DFT results

| Compound | Symmetry | System | expt. | Functional | Remark | Calculated band gap [eV] |
|---|---|---|---|---|---|---|
| VWRhAu intermetallic | No. 47 | - | - | HSE | - | 0.0 |
| Y₂CuPt intermetallic | No. 225 | - | - | HSE | - | 0.0 |
| Zr₂PtS₂Se₄ | No. 156 | - | - | HSE | - | 0.6 |
| Sr5Se4Te | Immm | +1.2% uniaxial strain along [001] | - | HSE | - | 2.8 |
| lead iron sulfide (PbFe₂S₄) | No. 87 | - | - | evGW0@r2SCAN | - | 1.4 |
| MgZnO2 | P4/nmm | -1% biaxial strain in the (001) plane | Mg0.5Zn0.5O (alloy): band gap = 4.5 eV (film, metastable solid solution) | WC | - | 2.1 |
| Rb2VCl3F | Immm | - | - | HSE | not the ground state | 3.2 |
| zirconium hafnium nitride (Zr₂HfN) | No. 194 | - | - | MS-PBEl | - | 0.0 |
| Ti₃Ni₂Ag₃ intermetallic | No. 189 | - | - | HSE | - | 0.0 |
| Hf2S4Br3Cl | P1 | - | - | HSE06+D3(BJ) | - | 2.5 |
| Be2CdZn3Se6 | P3m1 | - | - | HSE | - | 2.4 |
| calcium lead telluride (CaPbTe₂) | No. 166 | - | - | GGA-PBEsol | - | 1.4 |
| zinc-blende ZnSe | F-43m | +3.6% shear strain between [110] and [001] | unstrained ZnSe (cubic, F-43m): band gap = 2.67 eV (300 K) | HSE | - | 2.3 |
| indium monoselenide | No. 8 | - | InSe (ε and β): band gap = 1.25 eV (298 K, direct, approximate) | HSE06+D3 | - | 1.2 |
| GaAlB3N5 | R3m | - | - | LDA | - | 2.3 |
| Fe₂Co₂Ni₃Pt intermetallic | No. 69 | - | - | MVS | - | 0.0 |